Simulation summary

- ordered Co6Hf0.5Ti0.5Si4 in P-6m2: AM05 (remark: doubtful: it includes the strain energy of another functional's geometry) ΔE_mix vs. P-6m2 Co6TiSi4 and P-6m2 Co6HfSi4 0.251 meV atom⁻¹